Ga₃Al₅P₇Sb (space group Cm, No. 8) was studied in GFN1-xTB (tight binding), where its energy of mixing ΔE_mix (reference states: Ga₈P₇Sb and Al₈P₇Sb, both in space group Cm) equals -40.52 meV/atom.